At the SCAN level, tetragonal Pd₃V₂Nb in P4/mmm, #123 shows a DOS within ~0.2 eV of E_F of 0.802 states/eV per atom. According to HSEsol, HfAg5 in P4/mmm (-1% biaxial strain in the (001) plane) has a DOS within ~0.2 eV of E_F of 0.430 states/eV per atom, an energy relative to the unstrained structure of 0.975 meV atom⁻¹ and a mean in-plane stress (negative in compression) of -1.130 GPa. According to PBEsol, Ni2Ga2Sn in P-3m1 has a DOS within ~0.2 eV of E_F of 0.256 states/eV per atom. At the HSE06+D3(BJ) level, trigonal MoNbS₃Se in P3m1, #156 (ε = +1.5% along [11-20], all other strain components zero) shows a DOS within ~0.2 eV of E_F of 0.370 states/eV per atom, an energy relative to the unstrained structure of 2.778 meV atom⁻¹ and a uniaxial normal stress (compression negative) of 3.162 GPa. At the HSE06 level, AgAl in Cmme (remark: doubtful) shows a DOS within ~0.2 eV of E_F of 0.219 states/eV per atom. According to r2SCAN, rhombohedral In₂SeS in R3m, #160 (constrained to the Y₂SeS lattice) has a DOS within ~0.2 eV of E_F of 0.115 states/eV per atom. According to LDA, monoclinic Ti₃TaCN in Cm, #8 has a DOS within ~0.2 eV of E_F of 0.751 states/eV per atom. According to HSEsol, PdAu2In in P4/mmm has a DOS within ~0.2 eV of E_F of 0.351 states/eV per atom and a ⟨v_F⟩ of 8.575 10⁵ m/s. According to r2SCAN-L, orthorhombic NiV₂ in Fmmm, #69 (+2% biaxial strain parallel to (010), zero out-of-plane strain) has a DOS within ~0.2 eV of E_F of 1.102 states/eV per atom, a ⟨v_F⟩ of 3.074 10⁵ m/s, an energy relative to the unstrained structure of 13.07 meV atom⁻¹ and a mean in-plane stress (negative in compression) of 8.303 GPa. At the PBEsol level, trigonal PdCu in P3m1, #156 shows a DOS within ~0.2 eV of E_F of 0.588 states/eV per atom, a ⟨v_F⟩ of 5.287 10⁵ m/s, a direction-averaged Drude plasma frequency of 6.409 eV, an intraband plasma frequency ω_p (E ∥ ab) of 6.882 eV, an intraband plasma energy for polarisation parallel to the c axis of 5.339 eV and an orientation-averaged ρλ product of 7.885 10⁻¹⁶ Ω m². At the r2SCAN+rVV10 level, tetragonal Pt₅TiP in P4/mmm, #123 (constrained to the ScPt₅P lattice) shows a DOS within ~0.2 eV of E_F of 0.566 states/eV per atom. At the r2SCAN+D4 level, Au3AsTe4 in I-42m (+2.25% biaxial strain in the (001) plane, other dimensions held) shows a DOS within ~0.2 eV of E_F of 0.450 states/eV per atom, an energy relative to the unstrained structure of 11.33 meV atom⁻¹ and a mean in-plane stress (negative in compression) of 2.527 GPa. According to rev-vdW-DF2, SnPtS2Se2 in P-3m1 (+1% biaxial strain in the (0001) plane) (remark: doubtful: it relaxed to a cell whose proportions differ from the given one's by over 8%) has a DOS within ~0.2 eV of E_F of 0.154 states/eV per atom, an energy relative to the unstrained structure of 1.797 meV atom⁻¹ and a mean in-plane stress (negative in compression) of 1.256 GPa. At the vdW-DF3-opt2 level, HfTa2 in P6/mmm shows a DOS within ~0.2 eV of E_F of 1.304 states/eV per atom and a ⟨v_F⟩ of 3.265 10⁵ m/s. According to HSE06, cubic AlTiIrNb in F-43m, #216 (remark: not the ground state) has a DOS within ~0.2 eV of E_F of 0.069 states/eV per atom, a spin polarisation near the Fermi level of 65.36 % and a largest local spin magnetic moment μ_spin of 1.795 μB. According to PBEsol, HfCrAg in P4/nmm has a DOS within ~0.2 eV of E_F of 0.667 states/eV per atom, a shear modulus (VRH average) of 48.53 GPa, a Young's modulus (Voigt–Reuss–Hill average) of 131.1 GPa, a c11 of 257.9 GPa, a c12 of 84.08 GPa and a c13 of 105.0 GPa.